α-In2Se3-like monolayer In2S3, at -1% biaxial strain, in a form with sixfold metals and the middle anion centred (AbCaB), on the polar form's lattice by r²SCAN (remark: not checked against measurements) -> energy measured from that of the polar configuration 35.12 meV per 5-atom cell
an α-In2Se3-type monolayer of Ga2S3, at -4% biaxial strain, in a form with sixfold metals and the middle anion centred (AbCaB), on the polar form's lattice by GGA-PBEsol (remark: not checked against measurements) -> energy measured from that of the polar configuration 165.62 meV per 5-atom cell
an α-In2Se3-type monolayer of In2Se3, at -2% biaxial strain, in a form with sixfold metals and the middle anion centred (AbCaB), on the polar form's lattice by r²SCAN (remark: not checked against measurements) -> energy measured from that of the polar configuration 71.56 meV per 5-atom cell
α-In2Se3-like monolayer Ga2Se3, at +2% biaxial strain, in a form with sixfold metals and the middle anion moved along a lattice vector, on the polar form's lattice by GGA-PBEsol (remark: not checked against measurements) -> energy measured from that of the polar configuration 52.40 meV per 5-atom cell